## SrZn2Y [Fm-3m]
TPSS results
mean atomic volume: 25.0 Å3/atom

## Cd2ScPd2 [C2/m]
r²SCAN results
mean atomic volume: 17.9 Å3/atom

## CsRb2InBr2Cl2 [P2/m, monoclinic]
GGA-PBEsol results
mean atomic volume: 38.1 Å3/atom

## MnCo3 [R-3m, rhombohedral]
HISS results
mean atomic volume: 13.1 Å3/atom